First-principles data

r2SCAN with spin–orbit coupling predicts that MgCr2Pd8 (space group C2/m) has an orbital moment μ_L of Cr for b-axis magnetisation of 0.021 μ_B and an orbital moment of Cr with magnetisation in the [0.37 0 1] direction of 0.009 μ_B.
r2SCAN with spin–orbit coupling predicts that MoCrSe₂S₂ (space group P6̄m2) has a local orbital moment on Cr for spin quantisation along the c axis of 0.003 μ_B and a m_orb(Cr) for M ∥ [210] of 0.014 μ_B.